formula; case; functional; remark; result
α-cristobalite SiO2(101) with 4.9 single silanols per nm²; "band of the O-H stretch of hydrogen-bonded OH bonded to Si (the higher in wavenumber of 2 such; one mode per cell) at the reacting site before the step In-O-H* + HfCl4 → In-O-HfCl3* + HCl (earlier: InMe3 binds at O-H and loses Me as CH4, then H2O replaces the grafted group's Me with OH, releasing CH4 (twice)), 1.6 nm² cell"; rev-vdW-DF2; not checked against measurements; absolute IR intensity A per cell (E-field perpendicular to the surface) 300 km/mol
a-InGaZnO4 surface at a coverage of 6.9 OH/nm²; "band of the Mo-O stretch of OH bonded to Mo (mixed with the bend of OH bonded to Ga; Mo-O stretch of O bonded to Ga and Mo; one mode per cell) at the reacting site after the step O-MoO2Cl* + H2O → O-MoO2(OH)* + HCl (earlier: MoO2Cl2 binds at O-H and loses Cl as HCl), cell area 1.2 nm²"; rev-vdW-DF2; "not checked against measurements; one small patch, and a learned potential made the glass; the product may have lower forms"; absolute IR intensity A per cell (E-field perpendicular to the surface) 0.2 km/mol
AlN(10-10) with NH2 and H coadsorbed one per site on all first-layer Al and N atoms respectively; "band of the Hf-N stretch of N bonded to two C and Hf (mixed with the rock of CH3 bonded to N; rock of CH3 bonded to C; one mode per cell) at the reacting site after the step N-H* + Hf(NEtMe)4 → N-Hf(NEtMe)3* + HNEtMe, cell area 0.9 nm²"; PBEsol; "not checked against measurements; the product may have lower forms; rough, from few k-points"; sum of the two in-plane components of the infrared intensity per cell 62 km/mol
bare Mo(110); "band of the W-C stretch of C bonded to O and W (mixed with the skeletal bend at C bonded to O and W; 2 modes per cell) at the reacting site after the step W(CO)6 → W(CO)5* + CO*, 1.1 nm² cell"; r2SCAN+rVV10; "not checked against measurements; the product may have lower forms"; absolute IR intensity A per cell (E-field perpendicular to the surface) 16 km/mol
hydroxylated monoclinic HfO2(-111), with 2.3 terminal OH and 2.3 bridging OH per nm²; band of the bend of OH bonded to Hf (one mode per cell) at the reacting site before the step O-H* + AlEt3 → O-AlEt2* + C2H6, 1.3 nm² cell; rev-vdW-DF2; not checked against measurements; absolute IR intensity A per cell (E-field perpendicular to the surface) 23 km/mol
Ru(0001)-(2×2)-O (hcp hollow, 1/4 ML); "band of the C-C stretch of CH bonded to two C and Pt (mixed with the bend of CH bonded to two C and Pt; the 3rd highest in wavenumber of 4 such; one mode per cell) at the reacting site after the step Pt(MeCp)Me3 → C9H15Pt* + H* (Pt(MeCp)Me3 dissociates at a C-H bond of the ring's methyl), cell area 1.0 nm²"; PBEsol; "not checked against measurements; the product may have lower forms"; absolute IR intensity A per cell (E-field perpendicular to the surface) 0.1 km/mol
bare (0001) surface of β-Si3N4; "band of the antisymmetric Si-N stretch of N bonded to three Si (mixed with the skeletal bend at Si bonded to four N; the lower in wavenumber of 2 such; one mode per cell) at the reacting site after the step SiMe3(NMe2) → SiMe3* + NMe2*, cell area 1.5 nm²"; r2SCAN+rVV10; "not checked against measurements; the product may have lower forms"; absolute IR intensity A per cell (E-field perpendicular to the surface) 76 km/mol
(2×1) reconstruction of clean Si(001); "band of the scissor of GeH2 bonded to C and Si (mixed with the rock of CH3 bonded to Ge; one mode per cell) at the reacting site after the step GeH3CH3(g) → GeH2CH3* + H* (at the two atoms of one dimer (bare Si and bare Si)), cell area 2.4 nm²"; r2SCAN+rVV10; "not checked against measurements; the product may have lower forms"; absolute IR intensity A per cell (E-field perpendicular to the surface) 0.5 km/mol